Computed values

With DFT (r2SCAN), we obtain for the neutral point defect V_Cu in BiCuK2 (space group Cmcm, no. 63) (Cu-rich) an E_form of 0.2 eV.
Calculations on NbZr2Sr3N6 (space group C2/m, no. 12) with r²SCAN+rVV10 yield a total magnetic moment per atom of 0.0 Bohr magnetons per atom.
Calculations on LiMg3InO5 (space group Cmcm) with HSEsol yield a calculated band gap of 4.4 eV.
With DFT-PBEsol, we obtain for A15 Ta3Ge (space group Pm-3n) a bulk elastic modulus of 205 GPa.
With DFT (r2SCAN), we obtain for Pt2NiTa (space group I4/mmm, no. 139) a theoretical density of 18.06 g/cm3, an energy above the lowest-energy combination of other phases of 12 meV/atom, a cohesive energy of 6.68 eV/atom and a total DOS at the Fermi energy of 0.39 per eV per atom.
With DFT (r2SCAN), we obtain for AlNiNb (space group F-43m, no. 216) a total magnetic moment per atom of 0.0 Bohr magnetons per atom.
Calculations on Li6TlSn8Br24 (space group C2) with HSEsol yield a calculated lowest direct bandgap of 1.81 eV, a calculated energy gap including spin-orbit interaction of 1.79 eV, a theoretical density of 4.18 g/cm3 and an energy above the lowest-energy combination of other phases of 51 meV/atom.
With DFT (r2SCAN), we obtain for TaAl3N4 (space group P6_3mc, no. 186) a ΔH_f of -1.4 eV/atom.
Calculations on ZnTi2Sb3 (space group C2/m, no. 12) with DFT (r2SCAN) yield a calculated band gap of 0.0 eV.
Calculations on SnMgNaPS (space group P6_3mc, no. 186) with r²SCAN+rVV10 yield a bulk elastic modulus of 42 GPa.
With hybrid DFT (HSE06), we obtain for MnCa6O8 (space group Fm-3m, no. 225) an atomic volume of 14 Å3/atom.
Calculations on AgNdCl4 (space group I4_1/a, no. 88) with r²SCAN+rVV10 (remark: 4f moments left out) yield a total magnetic moment per atom of 0.0 Bohr magnetons per atom.